InSb3Se6 (Cm), neutral Se vacancy defect (site 6 of 6), 30-atom cell by PBE+D3(BJ) -> mean outward shift of the defect site's first shell of neighbours -0.084 Å, largest shift of a host atom 0.369 Å
InAlPSb (Pmm2), neutral P antisite on the In site, 32-atom cell by DFT-PBEsol -> mean outward shift of the defect site's first shell of neighbours -0.110 Å, largest shift of a host atom 0.188 Å
GeSi3O8 (C2/m), neutral O vacancy (site 3 of 3), 36-atom cell by DFT (LDA) -> mean outward shift of the defect site's first shell of neighbours -0.007 Å, largest shift of a host atom 0.165 Å
NbMoSSe3 (P3m1), neutral Se vacancy defect (site 1 of 3), 24-atom cell by PBE+D3(BJ) -> mean outward shift of the defect site's first shell of neighbours 0.143 Å, largest shift of a host atom 0.237 Å
SrPbTi2O6 (Pmm2), neutral Ti vacancy defect, 30-atom cell by DFT-PBE -> mean outward shift of the defect site's first shell of neighbours 0.275 Å, largest shift of a host atom 1.014 Å
TiAlO3 (R3c), neutral Ti vacancy, 40-atom cell by DFT-PBEsol -> mean outward shift of the defect site's first shell of neighbours 0.136 Å, largest shift of a host atom 0.187 Å
K2TiF6 (P-3m1), neutral F vacancy defect, 27-atom cell by DFT-PBEsol -> mean outward shift of the defect site's first shell of neighbours 0.178 Å, largest shift of a host atom 1.015 Å
Hf2Si (I4/mcm), neutral Si vacancy, 24-atom cell by DFT (LDA) -> mean outward shift of the defect site's first shell of neighbours -0.006 Å, largest shift of a host atom 0.039 Å
NbWS4 (P-6m2), neutral W vacancy defect, 24-atom cell by PBE+D3(BJ) -> mean outward shift of the defect site's first shell of neighbours 0.037 Å, largest shift of a host atom 0.084 Å
RuFeS4 (P2/m), neutral Fe antisite on the Ru site, under +1.5% of biaxial strain in the (010) plane (on the ordered crystal's own axes), 24-atom cell by DFT-PBEsol -> mean outward shift of the defect site's first shell of neighbours -0.062 Å, largest shift of a host atom 0.066 Å
Zn3S2Se (R3m), neutral S vacancy defect (site 1 of 2), 24-atom cell by DFT-PBEsol -> mean outward shift of the defect site's first shell of neighbours -0.184 Å, largest shift of a host atom 0.644 Å
GaBN2 (P3m1), neutral B vacancy defect, 36-atom cell by DFT-r2SCAN -> mean outward shift of the defect site's first shell of neighbours 0.039 Å, largest shift of a host atom 0.409 Å